{"formula": "titanium molybdenum carbide (Ti4MoC5)", "sg": "R-3m, #166", "xc": "r²SCAN", "V/N [Å^3/atom]": 10.2}
{"formula": "LaNiRhGaSn", "sg": "P4/nmm, #129", "xc": "r²SCAN", "Sn 5s electron count per atom (filled states)": 1.4, "centroid of the occupied Sn 5s PDOS (EF = 0) [eV]": -7.82, "Sn 5p electron count per atom (filled states)": 2.9, "centroid of the occupied Sn 5p PDOS (EF = 0) [eV]": -2.80}
{"formula": "AgBS2O8", "sg": "P4/ncc, #130", "xc": "r²SCAN shifted to the HSE06 gap", "RI (long-wavelength limit)": 1.67, "ε∞": 2.77, "index of refraction at 589 nm": 1.68, "zero-frequency electronic birefringence Δn(0)": 0.020, "Δn(589 nm)": 0.020, "Abbe number": 79}
{"formula": "Zr-Pt-Zn compound Zr2PtZn", "sg": "P4/mmm, #123", "xc": "r²SCAN", "minimum zirconium–platinum bond distance d_min [Å]": 2.88, "minimum zirconium–zinc bond distance d_min [Å]": 2.89}